Calculated properties

- CoPt2Cu [P-6m2]: GGA-PBEsol energy of formation -0.07 eV/atom
- CoNi2Si6 [Immm]: GGA-PBE energy of formation -0.37 eV/atom
- Li5AuCl6 [C2/m]: r²SCAN (remark: doubtful: it includes the strain energy of another functional's geometry) energy of formation -1.69 eV/atom
- PbSnHf2O6 [P4/mmm]: GGA-PBE energy of formation -2.53 eV/atom